First-principles data

Hf substituting for Zr in Sc2ZrS3 [P63/mmc] (1 in 6) was studied in r²SCAN, where its energy of substitution equals 0.53 eV.
BaVNiAs2 [I-4m2] was studied in r²SCAN, where its lowest Γ-point phonon frequency excluding acoustic modes (imaginary reported as negative) equals 79.20 cm⁻¹.
Y3PdZn2(110) [P4/mmm] (7.5 Å film) was studied in SG4 (remark: doubtful: it includes the strain energy of another functional's geometry), where its surface energy per unit area equals 1.26 J/m^2.
Within SOGGA, Pb replacing Sn in PtNi5Sn2 [I4/mmm] (1 in 8) (remark: doubtful: it includes the strain energy of another functional's geometry) is found to have an energy of substitution of 1.46 eV.
Within HSE, NdScGe [I4/mmm] is found to have a D(E) averaged from about 0.2 eV below to about 0.2 eV above EF of 0.278 states/eV per atom, a spin polarization P close to the Fermi level of 64.03 % and a maximum spin magnetic moment on a single atom of 3.307 μB.
A neutral Cu-on-Sn antisite in Ni3AgCu2Sn2 [P-4m2] (32-atom cell) was studied in r²SCAN, where its D(E) averaged from about 0.4 eV below to about 0.4 eV above EF equals 0.488 states/eV per atom.
Hf2RhAu3 [P4mm] was studied in MS1, where its D(E) averaged from about 0.4 eV below to about 0.4 eV above EF equals 0.418 states/eV per atom.
Within r2SCAN+rVV10, the neutral Pb self-interstitial in Ba3Ti2PbO9 [Amm2] (30-atom cell) (remark: doubtful: the moment doesn't fit the electron count, so bands are partly filled on this k-mesh) is found to have a computed ε(lowest unoccupied) − ε(highest occupied) of 0.000 eV.